Calculated properties

[MACE-MPA-0 (machine-learned potential)] Rb2PdNiH6 (space group P-3m1): shear modulus (Hill average) = 13.75 GPa, Young's modulus (Hill average) = 35.50 GPa, elastic constant C11 = 35.99 GPa, elastic constant C12 = 15.93 GPa, elastic constant C13 = 7.29 GPa, elastic constant C33 = 161.9 GPa
[PET-OMat-S (machine-learned potential)] ZrNi2Sb2 (space group I4/mmm): shear modulus (Hill average) = 25.01 GPa, Young's modulus (Hill average) = 70.04 GPa, elastic constant C11 = 158.9 GPa, elastic constant C12 = 97.64 GPa, elastic constant C13 = 98.20 GPa, elastic constant C33 = 145.4 GPa
[PET-MAD-S 1.6 (machine-learned potential)] Cd5HgSSe5 (space group R3): shear modulus (Hill average) = 14.34 GPa, Young's modulus (Hill average) = 39.22 GPa, elastic constant C11 = 69.82 GPa, elastic constant C12 = 41.28 GPa, elastic constant C13 = 35.78 GPa, elastic constant C33 = 78.40 GPa
[MACE-MPA-0 (machine-learned potential)] TiV5Cr2 (space group I4/mmm): shear modulus (Hill average) = 48.00 GPa, Young's modulus (Hill average) = 132.7 GPa, elastic constant C11 = 293.6 GPa, elastic constant C12 = 132.9 GPa, elastic constant C13 = 134.7 GPa, elastic constant C33 = 293.1 GPa
[GGA-PBEsol] Na2CdSnCl6 (space group R3): shear modulus (Hill average) = 9.32 GPa, Young's modulus (Hill average) = 25.29 GPa, elastic constant C11 = 41.17 GPa, elastic constant C12 = 23.69 GPa, elastic constant C13 = 24.13 GPa
[SevenNet-l3i5 (machine-learned potential)] Li7Au2 (space group P-31m): shear modulus (Hill average) = 7.64 GPa, Young's modulus (Hill average) = 20.90 GPa, elastic constant C11 = 37.50 GPa, elastic constant C12 = 19.22 GPa, elastic constant C13 = 16.34 GPa, elastic constant C33 = 65.54 GPa
[PET-MAD-S 1.6 (machine-learned potential)] MgSn4N5 (space group Immm): shear modulus (Hill average) = 81.55 GPa, Young's modulus (Hill average) = 208.3 GPa, Poisson's ratio (Hill average) = 0.277, longitudinal speed of sound in a polycrystal = 6.004 km/s, transverse speed of sound in a polycrystal = 3.334 km/s, elastic Debye temperature = 471.6 K
[LDA] SnTeSe4 (space group C2/m) (remark: doubtful: it relaxed to a cell whose proportions differ from the given one's by over 8%): shear modulus (Hill average) = 17.38 GPa, Young's modulus (Hill average) = 46.68 GPa, Poisson's ratio (Hill average) = 0.343
[EAM (force field)] PtPd2Ni6 (space group C2/m): shear modulus (Hill average) = 55.18 GPa, Young's modulus (Hill average) = 149.9 GPa, Poisson's ratio (Hill average) = 0.358, longitudinal speed of sound in a polycrystal = 4.657 km/s, transverse speed of sound in a polycrystal = 2.188 km/s, elastic Debye temperature = 318.8 K
[PET-OMat-S (machine-learned potential)] Ge2Se5 (space group C2/m): shear modulus (Hill average) = 9.37 GPa, Young's modulus (Hill average) = 23.33 GPa, Poisson's ratio (Hill average) = 0.245, longitudinal speed of sound in a polycrystal = 2.444 km/s, transverse speed of sound in a polycrystal = 1.420 km/s, elastic Debye temperature = 155.3 K
[PET-OMat-S (machine-learned potential)] SrCuNiP2 (space group C2): shear modulus (Hill average) = 58.74 GPa, Young's modulus (Hill average) = 144.2 GPa, highest zone-centre vibration of the computed cell = 318.8 cm⁻¹, energy relative to the I-4m2 order = -7.250 meV/atom, Poisson's ratio (Hill average) = 0.227, longitudinal speed of sound in a polycrystal = 5.439 km/s
[SevenNet-l3i5 (machine-learned potential)] MnCo2Ni (space group I-4m2): shear modulus (Hill average) = 83.08 GPa, Young's modulus (Hill average) = 217.4 GPa, elastic constant C11 = 252.5 GPa, elastic constant C12 = 138.6 GPa, elastic constant C13 = 173.9 GPa, elastic constant C33 = 223.4 GPa
[PET-OMAD-S (machine-learned potential)] GeSi4C2 (space group R3m): shear modulus (Hill average) = 70.79 GPa, Young's modulus (Hill average) = 177.7 GPa, elastic constant C11 = 193.7 GPa, elastic constant C12 = 56.00 GPa, elastic constant C13 = 81.68 GPa, elastic constant C33 = 292.0 GPa
[GGA-PBEsol] CaAuF5 (space group P-1): shear modulus (Hill average) = 11.17 GPa, Young's modulus (Hill average) = 27.63 GPa, longitudinal speed of sound in a polycrystal = 2.683 km/s, transverse speed of sound in a polycrystal = 1.575 km/s, elastic Debye temperature = 200.2 K
[PET-OMat-S (machine-learned potential)] Ag4TiTe4 (space group I-42m): shear modulus (Hill average) = 12.70 GPa, Young's modulus (Hill average) = 33.91 GPa, elastic constant C11 = 48.16 GPa, elastic constant C12 = 26.13 GPa, elastic constant C13 = 28.06 GPa, elastic constant C33 = 47.62 GPa
[PET-OMat-S (machine-learned potential)] Ti7MnB8 (space group Cm): shear modulus (Hill average) = 176.3 GPa, Young's modulus (Hill average) = 400.4 GPa, Poisson's ratio (Hill average) = 0.136, longitudinal speed of sound in a polycrystal = 9.332 km/s, transverse speed of sound in a polycrystal = 6.058 km/s, elastic Debye temperature = 909.3 K
[GGA-PBEsol] InGa3AsBi3 (space group Amm2): shear modulus (Hill average) = 18.66 GPa, Young's modulus (Hill average) = 49.09 GPa, Poisson's ratio (Hill average) = 0.316, longitudinal speed of sound in a polycrystal = 3.163 km/s, transverse speed of sound in a polycrystal = 1.642 km/s, elastic Debye temperature = 174.6 K
[HSE] NaLiZnS2 (space group P3m1): shear modulus (Hill average) = 24.98 GPa, Young's modulus (Hill average) = 62.64 GPa, Poisson's ratio (Hill average) = 0.254, longitudinal speed of sound in a polycrystal = 5.134 km/s, transverse speed of sound in a polycrystal = 2.949 km/s, elastic Debye temperature = 369.1 K
[r2SCAN+D3(BJ)] Kr (space group P63/mmc): shear modulus (Hill average) = 1.90 GPa, Young's modulus (Hill average) = 4.75 GPa, energy relative to the fcc structure = 0.00 meV/atom, Poisson's ratio (Hill average) = 0.249
[SevenNet-0 (machine-learned potential)] MgInAlSe4 (space group I-4): shear modulus (Hill average) = 14.84 GPa, Young's modulus (Hill average) = 37.70 GPa, elastic constant C11 = 36.84 GPa, elastic constant C12 = 18.38 GPa, elastic constant C13 = 23.10 GPa, elastic constant C33 = 46.74 GPa
[r²SCAN] TaNiCo4 (space group F-43m) (remark: doubtful): shear modulus (Hill average) = 80.85 GPa, Young's modulus (Hill average) = 215.4 GPa, elastic constant C11 = 308.7 GPa, elastic constant C12 = 165.8 GPa, elastic constant C44 = 87.82 GPa, Poisson's ratio (Hill average) = 0.332
[MACE-MPA-0 (machine-learned potential)] NbTa4Mo (space group C2/m): shear modulus (Hill average) = 48.84 GPa, Young's modulus (Hill average) = 136.2 GPa, Poisson's ratio (Hill average) = 0.394, longitudinal speed of sound in a polycrystal = 4.426 km/s, transverse speed of sound in a polycrystal = 1.850 km/s, elastic Debye temperature = 239.1 K
[EAM (force field)] Fe3Cu2 (space group R-3m) (remark: not the ground state): shear modulus (Hill average) = 33.22 GPa, Young's modulus (Hill average) = 91.38 GPa, elastic constant C11 = 204.7 GPa, elastic constant C12 = 95.98 GPa, elastic constant C13 = 68.51 GPa, elastic constant C33 = 226.0 GPa
[GGA-PBEsol] Li3TaSSe3 (space group R3m): shear modulus (Hill average) = 5.69 GPa, Young's modulus (Hill average) = 14.46 GPa, elastic constant C11 = 17.31 GPa, elastic constant C12 = 4.91 GPa, elastic constant C13 = 8.76 GPa